## Ga2AlP3 (I-4m2)
r²SCAN results
formation energy: -0.6 eV/atom

## PbZn4Ti5O16 (Cm)
r2SCANh results
formation energy: -2.5 eV/atom

## In5Sn (Cmmm)
r²SCAN results
formation energy: 0.0 eV/atom

## Ca3Bi2Ge3O12 (Ia-3d)
r2SCANh results
formation energy: -2.2 eV/atom

## Ca2Pd2Al (C2/c)
r²SCAN results
formation energy: -0.8 eV/atom

## Zr2Te (P63/mmc)
r²SCAN results
formation energy: -0.6 eV/atom

## Hf2Zr2Co2In5 (Pbam)
r²SCAN results
formation energy: -0.3 eV/atom

## TiCo4Al3 (I4/mmm)
r²SCAN results
formation energy: -0.6 eV/atom